ordered Sn0.25Si0.25Ge0.5 in #156, bismuth at the tin position (site 1 of 4), 1 in 12 | SevenNet-0 (machine-learned potential) | substitution energy 0.4 eV
tetragonal dichromium boride, tellurium at the boron position, 1 in 8 | DFT (PBEsol) | substitution energy 6.5 eV
Al3PdSc3Si2 in #157, arsenic at the silicon position, 1 in 6 | DFT (PBEsol) | substitution energy -0.2 eV
Co2SrPAs in #107, iridium at the cobalt position, 1 in 10 | PET-OMat-S (machine-learned potential) | substitution energy 0.1 eV
Al2InSc3N6 in #6, zirconium at the scandium position (site 2 of 3), 1 in 6 | DFT (PBEsol) | substitution energy 0.8 eV
rock-salt PbTe in Fm-3m, Er substituting for Pb, 1 in 16 | DFT (PBEsol) (remark: doubtful) | substitution energy -2.3 eV
AlAgBaH6 in #216, zinc at the aluminum position, 1 in 4 | TPSS (remark: doubtful: it includes the strain energy of another functional's geometry) | substitution energy 1.7 eV
ordered ZnS0.5Se0.25Te0.25 in #6, arsenic at the sulfur position (site 1 of 2), under -2.4% of biaxial strain in the (001) plane ({10-10} on the underlying hexagonal axes), 1 in 8 | DFT-LDA (remark: doubtful: it includes the strain energy of another functional's geometry) | substitution energy 2.1 eV
ZrPdSi in Pnma, Y substituting for Zr, 1 in 8 | r2SCAN-L (remark: doubtful: it includes the strain energy of another functional's geometry) | substitution energy 0.2 eV
In2GaSb3 in C2/m, Sn substituting for Ga, 1 in 4 | DFT (PBEsol) (remark: doubtful) | substitution energy -0.1 eV
chalcopyrite copper indium sulfide in #122, tantalum at the copper position, 1 in 8 | DFT (PBEsol) | substitution energy 2.5 eV
AlSb (aluminum antimonide), vanadium at the aluminum position, 1 in 16 | PET-OMat-S (machine-learned potential) | substitution energy 1.7 eV
MAX-phase GaTi2N, zirconium at the titanium position, 1 in 16 | r2SCAN+SOC | substitution energy 0.5 eV
GeS2 (germanium disulfide) in #122, beryllium at the germanium position, 1 in 10 | SevenNet-l3i5 (machine-learned potential) | substitution energy 0.8 eV
Ba2CuGe2O7 in P-421m, N substituting for O (next to 2 Ge), 1 in 28 | SevenNet-l3i5 (machine-learned potential) | substitution energy 4.2 eV
CrGa4 in R-3m, Co substituting for Cr, 1 in 5 | r2SCAN meta-GGA | substitution energy 0.2 eV